r2SCAN-D4//PBE0-D3(BJ) run on the gas-phase reaction Fe(CO)4(N2) → Fe(CO)4 + N2 (remark: this method missed its lab check; a ground state's spin is unsure) finished: bond dissociation enthalpy at 298 K = 72.4 kJ/mol